Calculated properties

We ran HSE06 ΔSCF on r2SCAN+rVV10 geometries on a C atom (in C6H18HfN3; bonded to 3 H and N; one of 6 alike) of the adsorbed product of the step S-H* + Hf(NMe2)4 → S-Hf(NMe2)3* + HNMe2 on (2×1)-reconstructed Ge(100) surface with one Ge–SH and one Ge–H per dimer, all Ge–SH on the same side of the row (coverage 0.78 per nm²) (remark: its lab check passed, but had no case like this; the product may have lower forms) and found that its BE(C 1s) relative to E_vac of the surface prior to adsorption (single-line experimental calibration) is 290.85 eV.